a-Ga-Zn-O (cation ratio Ga:Zn = 2:1), 13 O atoms (those within 4 Å of the defect) at an O vacancy (charge 0; the missing O was bonded to 2 Ga and 1 Zn; nearest metals Ga at 1.5 Å, Ga at 1.6 Å, Zn at 3.3 Å, Ga at 3.3 Å and Ga at 3.5 Å) | r2SCAN meta-GGA (remark: not checked against measurements; a learned potential made the glass) | average initial-state O 1s core-level binding energy shift relative to the same atoms in the defect-free structure -0.11 eV